Q: What does RPA@r²SCAN give for Ti4CO3 [Pm-3m] (remark: doubtful: the cell and its end members may not have kept one structure)?
A: The energy of mixing from TiC and TiO in the Fm-3m structure is -70.67 meV/atom.

Task: estimate the GGA-PBEsol result for the (010) surface of Ge5S2SeTe2 [Cm] (5.9 Å film).
Answer: surface energy 0.38 J/m²

Q: What does GGA-PBEsol give for the (11-20) surface of MgHgBeS3 [P3m1] (7.7 Å film)?
A: The ionization potential is 5.84 eV.

Task: estimate the optB88-vdW result for Sn$_2$GaSb(110) [I$\bar{4}$2d, tetragonal] (11.2 Å thin film) (remark: doubtful: it includes the strain energy of another functional's geometry).
Answer: surface energy 0.58 J/m²

Q: What does HSE06 give for Sc$_4$STe$_5$ [C2/m, monoclinic]?
A: The density of states within about 0.2 eV of the Fermi level is 0.097 states/eV per atom.

Task: estimate the GGA-PBEsol result for Ba2Ga6SiGe [Amm2].
Answer: energy of formation -0.43 eV per atom

Q: What does EAM (force field) give for PdCu$_3$Co$_{12}$ [P$\bar{6}$m2, hexagonal]?
A: The shear modulus (Hill average) is 59.48 GPa, the Young's modulus (Hill average) is 159.5 GPa, the elastic constant C11 is 245.0 GPa, the elastic constant C12 is 143.2 GPa, the elastic constant C13 is 104.2 GPa and the elastic constant C33 is 307.0 GPa.

Task: estimate the r²SCAN+SOC result for Ga incorporated on the In sublattice in In$_3$Hf$_{10}$Sb$_3$ [P$\bar{6}$2m, hexagonal] (1 in every 6 substituted).
Answer: density of states within about 0.4 eV of the Fermi level 0.580 states/eV per atom

Task: estimate the r²SCAN result for K incorporated on the La sublattice in ZnLa$_2$Ge [Fm$\bar{3}$m, cubic] (1 in every 16 substituted).
Answer: density of states within about 0.4 eV of the Fermi level 0.657 states/eV per atom

Q: What does r²SCAN give for a neutral Al vacancy in γ′-Ni3Al [Pm-3m] (32-atom cell)?
A: The mean outward shift of the defect site's first shell of neighbours is -0.035 Å and the largest shift of a host atom is 0.035 Å.

Task: estimate the LDA result for vanadium incorporated on the Hf sublattice (site 2 of 3) in ZrHf$_3$S$_7$Se [Pm, monoclinic] (1 in every 6 substituted).
Answer: net spin moment of the cell 1 μB and largest spin moment on one atom 1.133 μB

Task: estimate the r²SCAN result for AlIn$_2$P$_3$(110) [Cmc2$_1$, orthorhombic] (8.0 Å thin film).
Answer: calculated smallest direct gap 2.161 eV

Task: estimate the GGA-PBEsol result for TaNb2Co9 [R-3m].
Answer: energy of formation -0.24 eV per atom

Q: What does rev-vdW-DF2 give for Zn$_3$AgRh$_2$(010) [Cmmm, orthorhombic] (19.0 Å thin film) (remark: doubtful: it includes the strain energy of another functional's geometry)?
A: The surface energy is 1.78 J/m².

Task: estimate the GGA-PBEsol result for W incorporated on the vanadium sublattice in AlPd$_9$V$_2$ [P4/mmm, tetragonal] (1 in every 8 substituted).
Answer: density of states within about 0.4 eV of the Fermi level 0.765 states/eV per atom, spin polarisation near the Fermi level 55.61 %, net spin moment of the cell 6.21 μB and largest spin moment on one atom 1.077 μB

Q: What does HSE06 give for neutral antisite Zn on the Ti sublattice (site 2 of 3) in Zn$_4$MoTi$_5$ [P4/mmm, tetragonal] (40 atoms per supercell)?
A: The density of states within about 0.4 eV of the Fermi level is 0.555 states/eV per atom.

Q: What does PET-MAD-S 1.6 (machine-learned potential) give for a neutral Au vacancy (site 4 of 5) in Ag$_3$Au$_{12}$Pd [P4/mmm, tetragonal] (32-atom supercell, referenced to the pure elements)?
A: The defect formation energy is 0.79 eV.

Task: estimate the LDA result for PbMg$_2$Ba$_2$Ge [Imma, orthorhombic].
Answer: energy of formation -0.56 eV per atom

Q: What does GGA-PBEsol give for Au incorporated on the Ni sublattice in BaH$_2$Ni$_3$V$_2$O$_{10}$ [R$\bar{3}$m, rhombohedral] (1 in every 6 substituted) (remark: not the ground state)?
A: The lattice constant a is 5.874 Å, the lattice constant c is 20.55 Å, the mean distance from the doped site to its 6 nearest neighbours is 2.265 Å and the change in volume per atom is 2.676 %.

Task: estimate the r²SCAN-L result for a neutral Ti vacancy (site 3 of 4) in Ti$_3$Se$_5$ [P$\bar{1}$, triclinic] (32 atoms per supercell).
Answer: density of states within about 0.4 eV of the Fermi level 0.567 states/eV per atom

Q: What does HSE06 give for a neutral P vacancy (site 4 of 5) in GaIn$_5$P$_5$As [Pmm2, orthorhombic] (24-atom supercell, referenced to the pure elements) (remark: doubtful: it includes the strain energy of another functional's geometry)?
A: The defect formation energy is 3.05 eV.

Q: What does r²SCAN give for Sn incorporated on the Ga sublattice in GaPtRh$_2$Sc$_4$ [R$\bar{3}$m, rhombohedral] (1 in every 4 substituted)?
A: The density of states within about 0.4 eV of the Fermi level is 0.511 states/eV per atom.

Task: estimate the PET-MAD-S 1.6 (machine-learned potential) result for Hf substituting for Y (next to 12 Si) in Y2RhSi3 [P63/mmc] (1 in 8).
Answer: substitution energy 1.12 eV

Task: estimate the PET-MAD-S 1.6 (machine-learned potential) result for GaIn$_2$ScN$_4$(010) [C2/m, monoclinic] (8.0 Å thin film).
Answer: surface energy 2.14 J/m²